First-principles data

| compound | symmetry | case | theory | theoretical band gap [eV] |
|---|---|---|---|---|
| BCl5GeH3PSi | P2_1/m, no. 11 | at 1 gigapascals | LDA | 2.77 |